Simulation summary

With r2SCAN+rVV10, we obtain for a polar Pca2_1 Hf0.5Zr0.5O2(001) slab between the Ti faces of two TiN(111) electrodes shorted together (8 cation planes thick, ordered alloy, rock-salt TiN strained to fit the film, abrupt single-domain model, polarization counted from cubic fluorite, with Zr in place of all the outermost cations at its top interface, polarized toward the top interface, at the interface that the polarization points away from) (remark: not checked against measurements) an areal density of Hf(film)–Ti(electrode) contacts of 12.6 per nm², a minimum d(Hf–Ti) across the interface (film Hf, electrode Ti) of 2.92 Å and a mean separation of film Hf and electrode Ti atoms in contact across the interface of 3.39 Å.